DFT results

r2SCAN+rVV10 gives I8 Sn3 Sr1 (R-3m, rhombohedral) a formation energy of -0.9 eV/atom.